Simulation summary

crystal; case; theory; remark; result
MoF2 on I-precovered Mo(110) (6.2 I/nm²); cell cross-section 1.12 nm^2; r²SCAN+rVV10//rev-vdW-DF2; the same calculation in rev-vdW-DF2 missed its lab check on clean surfaces; "formation energy, ΔE_form, using solid Mo, HF gas and H2 gas as references -0.73 eV; weakening of adsorption relative to the clean surface (positive if weaker) 1.41 eV"
CH2C(C)C adsorbate on Ru(10-15); -; r²SCAN+rVV10//rev-vdW-DF2; the same calculation in rev-vdW-DF2 missed its lab check; energy of formation from CH4(g) and H2(g) 4.24 eV